DFT results

[r2SCAN+U+rVV10] CsAgMnCl4 (P21/m): field gradient Vzz (Mn) = 2.81 ×10²¹ V/m², field gradient's asymmetry (Mn) = 0.60, quadrupole coupling size (Mn) = 22.4 MHz, highest NQR line (Mn) = 6.34 MHz